Within binary-encounter-Bethe (BEB) theory on G0W0 levels//ωB97X-D3(BJ), gaseous Te(NH2) (name: amidotellurium) (remark: not checked against measurements) is found to have a total electron-impact ionization cross section at 70 eV of 8.57 Å², a total electron-impact ionization cross section at 100 eV of 7.91 Å², a total electron-impact ionization cross section at 200 eV of 5.85 Å², a total electron-impact ionization cross section at 500 eV of 3.26 Å² and a total electron-impact ionization cross section at 1000 eV of 1.94 Å².
the reaction Ir(EtCp)(cod)* + O* → Ir(EtCp)* + cyclo[CH(O)CH2CH2CHCHCH2CH2CH]* on Ir(111) precovered with 5.0 O per nm² (1.61 nm² cell, cod: 1,5-cyclooctadiene) was studied in rev-vdW-DF2 (remark: this method missed its lab check on clean surfaces' barriers; the clean surface's value is doubtful; DFT didn't follow the whole path; the clean surface's cell may differ in width; it binds differently on the clean surface), where its ΔΔE_TS (covered − clean, each vs. gas phase) equals 2.09 eV.
Within optB86b-vdW on r2SCAN geometries, a Sn-on-Ti substitution in titanium(IV) carbide (TiC) (space group Fm-3m, no. 225) (chemical-potential range limited by precipitation of the pure elements or by vacancies forming spontaneously, without other compounds as competing phases) (remark: not checked against measurements) is found to have a solution energy of Sn under Ti-rich conditions, relative to bulk Sn of 5.55 eV and a solution energy of Sn under C-rich conditions, relative to bulk Sn of 4.69 eV.
gaseous Ru(vtms)(CO)3 (name: tricarbonyl(vinyltrimethylsilane)ruthenium) was studied in binary-encounter-Bethe (BEB) theory on G0W0 levels//ωB97X-D3(BJ) (remark: not checked against measurements), where its maximum total electron-impact ionization cross section equals 33.7 Å² and its energy of the electron-impact ionisation cross-section maximum equals 76 eV.
Within r2SCAN on HSE06 geometries, the complex formed by a Ca-on-Zr substitution and a Cl-on-O substitution in monoclinic zirconium(IV) oxide (charge 0, spin 1/2, on the O site with 3 Zr at a mean 2.09 Å, about C1 symmetry, nucleus: Zr with 7 O at 2.05 to 2.25 Å, 4.5 Å from the atom with the most spin) (remark: this charge is never the stable one; the isotropic part is numerically unsure by about 3 MHz; the isotropic part lacks core polarization; in a test radical the isotropic part was over 25% off the all-electron value) is found to have an isotropic ⁹¹Zr HFCC of -6.63 MHz.
Within r2SCAN with HSE06 band edges, Re on Ga's site in zinc-blende GaP (space group F-43m) is found to have a ZPL position for hole capture by a center of charge -1 of 1.73 eV, a Franck-Condon shift dFC for capture of a hole by a center of charge -1 of 0.17 eV, an average phonon energy for hole capture in charge state -1 of 31 meV, a S (Huang–Rhys, lower bound) for h⁺ capture at q = -1 of 5.3, a classical activation barrier to radiationless hole capture at a centre of charge -1 of 3.69 eV and a 300 K emission peak width (FWHM) for capture of a VBM hole by the -1 charge state of 0.23 eV.
Within rev-vdW-DF2, AlH(CH3)2* dissociation to Al(CH3)2* and H* on the Al/Co-terminated CoAl(110) surface at a preadsorbed Cl coverage of 6.6 nm⁻² (in-plane cell area 0.91 nm²) (remark: this method puts whole depositions too far uphill) is found to have a ΔE_rxn (species adsorbed separately) of -0.27 eV.
A vanadium-on-Si substitution in 3C-carborundum (3C polytype, charge -1, spin 1, about Td symmetry, nucleus: V with 4 C at 2.02 Å, part of the defect and with the most spin) was studied in hybrid DFT (HSE06) (remark: transition-metal guests' couplings missed their lab check; the orbital term is left out, and may be large), where its ⁵¹V HFC tensor eigenvalue with the smallest absolute value equals -68.7 MHz, its second-strongest principal component of the vanadium-51 hyperfine coupling equals -68.7 MHz, its principal ⁵¹V hyperfine coupling constant of largest magnitude equals -68.7 MHz and its core spin-polarization contribution to A_iso(⁵¹V) equals -231 MHz.
Within DFT (r2SCAN), an O dangling bond (backed by one Ge) with added H near the interface of GeO2 on Ge(001) (model 2) (4.3 Å into the amorphous GeO2 from interface 2) (remark: one site in one model; a lower structure may be missing; not checked against measurements) is found to have a binding energy of H relative to an interstitial H 4.1 Å into the amorphous GeO2, EF at the valence-band maximum of Ge (positive = bound) of 1.78 eV and an Eb,H (positive if bound) w.r.t. interstitial H 4.1 Å into amorphous GeO2 at mid-gap EF of Ge of 1.64 eV.
Within LC-ωPBE-D3(BJ)/SMD//B3LYP-D4, the cleavage of the Si–O bond by aqueous OH⁻ in the SiF3-OSiH3 cluster model of SiO2 (explicit solvation by 4 further H2O, 1 mol dm⁻³ etchant, by an associative mechanism) (remark: this method missed its lab check; the change with temperature is unreliable) is found to have a log₁₀(k_TST/s⁻¹) per bond (80 °C, [etchant] = 1 M) of 3.3.
Within ωB97M-V/SMD//B3LYP-D4, the first transition state in the aqueous cleavage of the Si-O bond of Si-OH at a bridgehead of the cage Si(OSiH2O)3SiH (a cluster model of SiO2) by water (3 further explicit waters, in pure water, associative path; at this point: Si-O forms) is found to have a Wiberg bond index (WBI) for the Si-O bond to the departing group of 0.77, a q_IAO(central Si) of 1.88 e, a leaving O atom charge (IAO) of -0.89 e and a Wiberg bond order of the Si–O bond being formed of 0.27.
The band of the bend of CH bonded to two C (the 3rd highest in wavenumber of 3 such; one mode per cell) at the reacting site after the step aniline → NHPh* + H* (aniline dissociates at a bond to H) on Co(0001) (clean) (in-plane cell area of 0.8 nm²) was studied in r2SCAN+rVV10 (remark: such values missed their lab check in r2SCAN+rVV10; the product may have lower forms), where its harmonic wavenumber equals 844 cm-1.
the gas-phase reaction Hf(MeCp)2(CH3)2 + Si(OH)(CH3)(OSiH3)2 → Hf(OSi(CH3)(OSiH3)2)(MeCp)(CH3)2 + MeCpH (second reactant: a molecular model of a silanol beside a methyl; surface modeled: a low-k organosilicate; MeCpH: 1-methylcyclopentadiene) was studied in transition-state theory with Eckart tunneling on PBE0-D3(BJ)//ωB97X-D3(BJ) (remark: not checked against measurements; part of the path wasn't followed, so the barrier may be higher), where its log10 of the high-pressure-limit rate constant (cm³ molecule⁻¹ s⁻¹) at 100 °C equals -23.2, its log10 of the high-pressure-limit rate constant (cm³ molecule⁻¹ s⁻¹) at 200 °C equals -22.1, its log10 of the high-pressure-limit rate constant (cm³ molecule⁻¹ s⁻¹) at 300 °C equals -21.3 and its log10 of the high-pressure-limit rate constant (cm³ molecule⁻¹ s⁻¹) at 400 °C equals -20.8.
Within optB88-vdW//rev-vdW-DF2, the reaction CNH2* → NH2* + C* on Al/Cu-terminated η2-CuAl(001) (axes b < c < a) (remark: the same calculation in rev-vdW-DF2 missed its lab check) is found to have an ETS − EIS, with the adsorbed reactant as initial state of 0.72 eV.
An O atom (neighbours Ga at 1.93 Å (which has 4 O), Ga at 2.01 Å (4 O), Zn at 2.10 Å (4 O), Zn at 2.12 Å (4 O); 2.54 Å from the defect) at an O vacancy (charge +2; the missing O was bonded to 2 Ga and 1 Zn; nearest metals Ga at 2.0 Å, Ga at 2.4 Å, Zn at 2.9 Å, Ga at 3.0 Å and Zn at 3.7 Å) in a-GaZnO (Ga:Zn = 2:1) (1 eV smearing, energy calibration from the experimental ZnO peak position) was studied in LAK with a full core hole on r2SCAN geometries (remark: not checked against measurements; a learned potential made the glass; includes a lasting rearrangement of the glass), where its σ_peak (O K-edge absorption, 1st of 3 peaks) equals 1.89 Mb, its O K-edge absorption cross section at the 2nd of 3 peaks equals 0.71 Mb and its photoabsorption cross-section σ at the 3rd of 3 O K-edge peaks equals 0.46 Mb.
A surface Ga atom (bonded to 3 As, and to P of the adsorbate; 0.6 Å below the adsorbate-free surface's top heavy atom) beside intact adsorbed PH3 on clean In0.5Ga0.5As(110) (0.69 nm⁻² coverage) was studied in r2SCAN+rVV10 (remark: the alloy is an ordered stand-in), where its shortest Ga–As bond length equals 2.45 angstrom, its distance from Ga to its farthest bonded As neighbor equals 2.47 angstrom and its Ga(surface)-P(adsorbate) bond distance equals 2.49 angstrom.
Within HSE06 on r2SCAN+rVV10 geometries, layered hexagonal (held flat) AlN with Si on 6.25% of the cation sites and compensating vacancies on 2.08% of the cation sites (clamped to the wurtzite phase's (0001) plane at +3% biaxial strain, one quasi-random Al44Si3N48 cell) (remark: not checked against measurements) is found to have an energy relative to the wz film of 205.9 meV per formula unit.
Within DD-r2SCAN, a Tc-on-Ge substitution in rutile germanium(IV) oxide (space group P4_2/mnm, no. 136) (net magnetization 3 μB (q = 0), 2 μB (q = -1)) is found to have a (-1/0) charge transition level above the VBM of 4.21 eV and a (-1/0) charge transition level below the CBM of 0.79 eV.
Within PBEsol ΔSCF on r2SCAN+rVV10 geometries, a surface Zn atom (bonded to 2 O and F, and to Cl of the adsorbate; 1.2 Å below the adsorbate-free surface's top heavy atom) beside reacted SiMe3Cl (split into C3H9Si (on F) and Cl (on Zn)) on fluorinated wurtzite ZnO(10-10), with 11.9 F per nm² (coverage 0.75 per nm²) (remark: its lab check passed, but had no case like this; the surface is metastable, as it has a lower form; other products may be lower) is found to have a XPS chemical shift of Zn 2p3/2 from the substrate component of 0.26 eV.
Within r2SCAN+rVV10, a GaSe monolayer on a polar single-layer CuBiP2Se6 substrate ((√3×√3)R30° on (1×1), polar layer strained to fit, with GaSe on its Cu-bearing face and its dipole pointing toward that face) (remark: not checked against measurements) is found to have a valence band maximum relative to the vacuum above (at 0.50 of the way from Γ to M in the supercell's folded zone) of -5.670 eV, a contribution of layer 1 from the bottom to the valence band maximum of 92 %, a contribution of layer 2 from the bottom to the valence band maximum of 8 %, a vacuum-aligned CBM (top-surface vacuum, supercell Γ) of -3.980 eV, a layer 1 contribution to the CBM (layers counted from the bottom) of 86 % and a layer 2 contribution to the CBM (layers counted from the bottom) of 14 %.
N2O adsorbed on the clean GaN(10-10) surface (molecularly adsorbed at 1.01 per nm²) was studied in RPBE-D3//r2SCAN+rVV10 (remark: not checked against measurements), where its binding energy to the surface (negative if bound) equals -0.73 eV.
Within RPBE//r2SCAN+rVV10, the ligand transfer F* + AlCl(CH3)2 → CH3* + AlFCl(CH3), which hands CH3 to a top Si atom (originally bonded to 3 N and 1 F) on β-Si3N4(0001) facet functionalized with F at 6.0/nm² and NH at 6.0/nm² (surface area of 1.50 nm² per cell) (remark: r2SCAN+rVV10 missed its lab check on barriers; a higher saddle may lie on the way) is found to have an activation energy from the adsorbed state of 2.06 eV, a transition-state energy vs. reactants at infinite separation of 2.12 eV, an activation energy of the reverse reaction, measured from the adsorbed products of 1.97 eV and a largest cumulative energy rise from any state to a later one on the reaction and desorption pathway of 2.12 eV.
Within r2SCAN+rVV10, the ligand transfer F* + BBr3 → Br* + BFBr2, which hands Br to a top Zr atom (originally bonded to 6 F) on β-ZrF4(-111) surface (surface area of 1.80 nm² per cell) is found to have a zero-point energy correction to the activation barrier, relative to the adsorbed state of -0.01 eV, a ΔZPE of the transition state relative to the separated reactants of 0.00 eV, a zero-point vibrational energy correction to the adsorption energy before reaction of 0.01 eV and a ZPE correction to the reaction energy (separated reactants → separated products) of 0.02 eV.
Within RPBE + harmonic transition-state theory on rescaled rev-vdW-DF2 geometries and vibrations, diffusion of subsurface N toward the Si/Ti-terminated TiSi(210) surface (axes b < c < a, the most weakly bound atom of an adsorbed layer of 5.1 N atoms/nm² (5 per cell), with the others left on the surface, from its most stable site 2.15 to 4.3 Å deep to that up to 2.15 Å deep) (remark: not checked against measurements) is found to have a log₁₀ rate constant (s⁻¹) at 200 °C of 2.4, a log₁₀ rate constant (s⁻¹) at 300 °C of 4.2 and a log₁₀ rate constant (s⁻¹) at 400 °C of 5.5.
The etch reaction LiF(s) + Hdmae(g) → Li(dmae)(g) + HF(g) (dmae = 2-dimethylaminoethoxide) of LiF (bulk) (space group Fm-3m) was studied in r2SCAN+rVV10, where its ΔE_rxn per atom removed (overall reaction) equals 3.35 eV.
One Ar atom in SnO2 in the amorphous state (energetically preferred site in one glass model, centered 1.93 Å from the nearest atom of the unperturbed network, closest approach Ar–O at 2.56 Å, guest at rest) was studied in r2SCAN+rVV10 (remark: a learned potential made the glass), where its Bader effective charge of argon equals -0.04 e, its max. glass-atom displacement equals 0.72 angstrom and its glass strain energy equals 0.84 eV.
interstitial H in the near-interface region of the HfO2/Ga-terminated GaAs(001) system (2.5 Å into the GaAs from interface 2, the lower cation-terminated (001) face of GaAs against HfO2, bonded to 1 As at charge +1, bonded to 1 Ga at charge -1) was studied in hybrid DFT (HSE06) (remark: one site in one model; shallow levels aren't counted; its depth differs with its charge), where its stable charge state q at EF = EV (GaAs) equals 1 e and its stable charge state at the CBM of GaAs equals -1 e.
Within r2SCAN+rVV10, an individual Sb atom on the (100) surface of Ni (remark: this method missed its lab check on barriers) is found to have an adatom migration barrier for hopping in the most favourable direction of 0.803 eV and an exchange-mechanism migration barrier of the adatom at the surface of 1.369 eV.
Within CCSD(T)//ωB97X-D3(BJ), the gas-phase dissociative electron attachment e⁻ + InCl2(NEtMe) → InCl2⁻ + NEtMe (remark: not checked against measurements) is found to have an Eth (thermochemical, 0 K) of -0.86 eV.
Within DD-PBE0 on HSE06 geometries, the complex formed by a N-on-O substitution and a Si-on-Hf substitution in hafnium zirconate (HfZrO4) (space group Pc, no. 7) (polar orthorhombic phase, Hf and Zr in alternate (001) planes, charge 0, spin 1/2, on the O site with 2 Hf and 1 Zr at a mean 2.11 Å, about C1 symmetry, nucleus: O with 2 Zr at 2.01 to 2.15 Å and 1 Hf at 2.17 Å, 2.91 Å from the atom with the most spin) (remark: this charge is never the stable one; the sign means little, as η is near 1) is found to have an electric quadrupole interaction constant eQV_zz/h of O-17 of 1.68 MHz.
Within DFT (PBEsol), tetragonal Hf0.5Zr0.5O2:Ge,Ti (P42/nmc, 3.12% Ge and 3.12% Ti relative to all cations) (zero stress, one Hf15Zr15GeTiO64 special quasirandom structure (SQS)) (remark: the same calculation in r2SCAN+rVV10 missed its lab check) is found to have a relative energy (polar Pca2_1 phase = 0) of 20.4 meV per formula unit.
Within r2SCAN+rVV10, potassium- and Ta-codoped perovskite CaTiO3 (2 K for Ca, 2 Ta for Ti, 8 f.u.) (single quasirandom configuration, fully relaxed at zero pressure) (remark: not checked against measurements; the perovskite cell's tilts and polarity may come from its cation order) is found to have a formation energy relative to 0.75 perovskite CaTiO3 + 0.25 perovskite KTaO3 of 113.4 meV per formula unit.